First-principles data

Ga2PAs (P3m1); DFT-PBE; lowest zone-center optical phonon frequency (negative if imaginary) 64.66 cm⁻¹
MnGaSe2I (P2/m); DFT-r2SCAN; largest atomic spin magnetic moment 4.368 Bohr magnetons
SrAg$_{2}$ZrSn$_{2}$ (R3m, #160); WC; DOS near E$_{F}$ (about ±0.2 eV) 0.197 states/eV per atom
Ga$_{2}$AlSb$_{3}$ (I$\bar{4}$m2, #119); r²SCAN+D3(BJ); m$_{h}$* (harmonic average over directions) 0.146 m0; G$_{H}$ 34.61 GPa; polycrystalline Young's modulus (Hill) 86.43 GPa; elastic stiffness coefficient c$_{11}$ 109.8 GPa; elastic stiffness coefficient c$_{12}$ 21.27 GPa
wurtz-stannite AgCd$_{2}$GaS$_{4}$; DFT-PBE (remark: doubtful: it includes the strain energy of another functional's geometry); formation energy from the elements -0.6 eV atom⁻¹
Zr$_{2}$Si$_{3}$O$_{10}$ (C2, #5); MACE-MPA-0 (machine-learned potential); lowest zone-center optical phonon frequency (negative if imaginary) 30.45 cm⁻¹
ordered Hg$_{0.5}$Zn$_{0.5}$S$_{0.875}$Se$_{0.125}$ (P3m1, #156); DFT-PBE; formation energy from the elements -0.4 eV atom⁻¹
Li$_{3}$PS$_{4}$ (lithium orthothiophosphate) (I$\bar{4}$2m, #121), +1.5% (110) biaxial strain; MACE-MPA-0 (machine-learned potential); E(ε) − E(0) 1.268 meV/atom; average in-plane stress (tensile positive) 0.678 GPa